HSE06 run on tantalum trisulfide (TaS3) in C2/m, r2SCAN-relaxed structure, b < c < a (remark: without dispersion, so weakly bound layers or chains may lie too far apart) finished: ρ0λ from the directionally averaged conductivity in the constant-mean-free-path approximation = 69.5 ×10⁻¹⁶ Ω m²
TASK run on B4Ta3 in Immm (remark: not checked against measurements) finished: ρ₀λ product along a (constant mean free path approximation) = 8.91 ×10⁻¹⁶ Ω m², resistivity–mean free path product for transport along b, constant-λ approximation = 11.2 ×10⁻¹⁶ Ω m², resistivity–mean free path product for transport along c, constant-λ approximation = 12.9 ×10⁻¹⁶ Ω m², product of bulk resistivity and electron mean free path, averaged over current directions, with constant mean free path = 10.7 ×10⁻¹⁶ Ω m²